SevenNet-l3i5 (machine-learned potential) run on HfFeRhAl in F-43m (remark: without LO-TO splitting) finished: highest optical phonon frequency at Γ = 258 1/cm
r2SCAN meta-GGA run on Sr3CaS4 in P4/mmm, (110) surface, 14.7 Å film finished: E_vac − E_CBM = 1.87 eV
r²SCAN-L run on Zr5Pb3O in P63/mcm, neutral Pb-on-Zr antisite (17-fold site), 36-atom cell finished: DOS near EF (about ±0.4 eV) = 0.520 states/eV per atom
HSE06 hybrid DFT run on Hg2NbF6 in P-31m, neutral Nb antisite on the Hg site, simulation box of 27 atoms finished: DOS near EF (about ±0.4 eV) = 0.169 states/eV per atom
HSE06 hybrid DFT run on Na6S2O9 in I4/mmm finished: unit-cell parameter a = 6.827 Å, unit-cell parameter c = 9.655 Å
GGA-PBEsol run on InGa3N2Sb2 in R3m finished: DOS near EF (about ±0.2 eV) = 0.249 states/eV per atom
r2SCAN meta-GGA run on AlB2-type ScB2 in P6/mmm, Lu substituting for Sc, 1 in 18 finished: unit-cell parameter a = 3.148 Å, unit-cell parameter c = 3.536 Å, mean dopant–neighbour distance over the 12 closest atoms = 2.554 Å, ΔV_atom/V_atom = 0.606 %
BEEF-vdW run on ilmenite-type ZnSiO3 in R-3, In substituting for Si, 1 in 8 finished: net spin magnetic moment per cell = 0.999 μ_B, largest local magnetic moment (spin contribution) = 0.094 μ_B
HSE06 hybrid DFT run on NiAs-type titanium monoselenide, Cr on the Ti site, 1 out of 18 (remark: doubtful: it includes the strain energy of another functional's geometry) finished: substitution energy E_sub = -1.83 eV
r2SCAN meta-GGA run on Mg2CdS2Se in Cmc21 finished: ΔHf = -1.33 eV per atom
GGA-PBEsol run on PbSnS2 in P1, I on the S site (site 2 of 6), 1 out of 12 finished: computed HOMO-LUMO gap = 0.000 eV
r2SCAN meta-GGA run on Cs2MoF6 in P-3m1, Ba on the Cs site, 1 out of 6 finished: net spin magnetic moment per cell = 7 μ_B